| formula | case | functional | remark | result |
|---|---|---|---|---|
| N dangling bond (back-bonded to two Si atoms) with added H near the Si3N4/Si(001) interface | at a depth of 4.1 Å in amorphous Si3N4 from interface 2 | r2SCAN meta-GGA | one site in one model; this method missed its lab check | N–H separation at charge state 0 1.016 angstrom; harmonic N-H stretching-mode wavenumber (q = 0) 3394 cm⁻¹; anharmonic ν(N-H), q = 0 3194 cm⁻¹; harmonic N–²H stretching frequency, charge state 0 2480 cm⁻¹; ν_anh(N-D), charge 0 2373 cm⁻¹ |
| N dangling bond (backed by two Si) with added H near the interface of SiO2 on Si3N4 | at a depth of 5.1 Å in amorphous Si3N4 from interface 1 | r2SCAN meta-GGA | one site in one model; this method missed its lab check | N–H separation at charge state 0 1.014 angstrom; harmonic N-H stretching-mode wavenumber (q = 0) 3510 cm⁻¹; anharmonic ν(N-H), q = 0 3364 cm⁻¹; harmonic N–²H stretching frequency, charge state 0 2565 cm⁻¹; ν_anh(N-D), charge 0 2486 cm⁻¹ |
| N dangling bond (backed by three Al) with added H near the interface of Al2O3 on Al0.25Ga0.75N(0001) | d = 1.3 Å into Al0.25Ga0.75N, interface 2: N-polar Al0.25Ga0.75N(000-1)/Al2O3 | r2SCAN meta-GGA | one site in one model; this method missed its lab check | N–H separation at charge state 0 1.027 angstrom; harmonic N-H stretching-mode wavenumber (q = 0) 3366 cm⁻¹; anharmonic ν(N-H), q = 0 3216 cm⁻¹; harmonic N–²H stretching frequency, charge state 0 2460 cm⁻¹; ν_anh(N-D), charge 0 2379 cm⁻¹ |
| an N dangling bond (backed by three Ga) with added H near the interface of SiO2 on the polar faces of Al0.25Ga0.75N | 1.1 Å into the Al0.25Ga0.75N from interface 2, the N face, (000-1), of Al0.25Ga0.75N against SiO2 | r2SCAN meta-GGA | one site in one model; this method missed its lab check | N–H separation at charge state 0 1.019 angstrom; harmonic N-H stretching-mode wavenumber (q = 0) 3425 cm⁻¹; anharmonic ν(N-H), q = 0 3259 cm⁻¹; harmonic N–²H stretching frequency, charge state 0 2503 cm⁻¹; ν_anh(N-D), charge 0 2414 cm⁻¹ |
| V_O+NH near the interface of amorphous Al2O3 on amorphous InGa3Zn2O8 | at a depth of 0.3 Å in amorphous InGa3Zn2O8 from interface 1 | r2SCAN meta-GGA | one site in one model; this method missed its lab check | N–H separation at charge state 0 1.021 angstrom; harmonic N-H stretching-mode wavenumber (q = 0) 3431 cm⁻¹; anharmonic ν(N-H), q = 0 3284 cm⁻¹; harmonic N–²H stretching frequency, charge state 0 2507 cm⁻¹; ν_anh(N-D), charge 0 2428 cm⁻¹ |
| gaseous 4-NCC6H4NH2⁻ | doublet, anion of: 4-aminobenzonitrile | ωB97X-D3(BJ) | more diffuse functions might bind the anion more; the ion is at best metastable | R_N–H 1.016 angstrom; r_min(C–N bond) 1.172 angstrom; maximum C–N bond length 1.448 angstrom; minimum bond length d_min(C–C) 1.377 angstrom; length of the longest carbon–carbon bond 1.453 angstrom; R_C–H 1.096 angstrom |
| N dangling bond (back-bonded to two Si atoms) with added H near the Si2N2O/Si(001) interface | at a depth of 3.2 Å in amorphous Si2N2O from interface 2 | r2SCAN meta-GGA | one site in one model; this method missed its lab check | N–H separation at charge state 0 1.012 angstrom; harmonic N-H stretching-mode wavenumber (q = 0) 3545 cm⁻¹; anharmonic ν(N-H), q = 0 3396 cm⁻¹; harmonic N–²H stretching frequency, charge state 0 2590 cm⁻¹; ν_anh(N-D), charge 0 2510 cm⁻¹ |
| Si dangling bond (backed by one Ge, one O and one Si) with added NH2 near the interface of HfO2/SiO2 on Si0.75Ge0.25(001) strained to Si | 0.6 Å into the Si0.75Ge0.25 from interface 1, its upper (001) face against SiO2 | r2SCAN meta-GGA | one site in one model; this method missed its lab check | N–H separation at charge state 0 1.009 angstrom; harmonic N-H stretching-mode wavenumber (q = 0) 3572 cm⁻¹; anharmonic ν(N-H), q = 0 3424 cm⁻¹; harmonic N–²H stretching frequency, charge state 0 2610 cm⁻¹; ν_anh(N-D), charge 0 2530 cm⁻¹ |